DFT results

compound & symmetry & functional & remark & highest phonon wavenumber at q = 0 (without LO–TO splitting) [1/cm] \\
\hline
Ta₂RuN & P6̄m2 & HSE & without LO-TO splitting & 539 \\
K₂AlH₅ & P4/mmm & HSE & without LO-TO splitting & 1516 \\